DFT results

1. monoclinic calcium aluminum nitride (Ca3Al2N4) (space group C2/c), Mn incorporated on the Al sublattice: r2SCAN with HSE06 band edges ε(2+/3+) − Ev 0.08 eV, Ec − ε(2+/3+) 3.67 eV, ε(+/2+) − Ev 1.25 eV, Ec − ε(+/2+) 2.50 eV, ε(0/+) − Ev 1.68 eV, donor ionization energy (0/+) 2.06 eV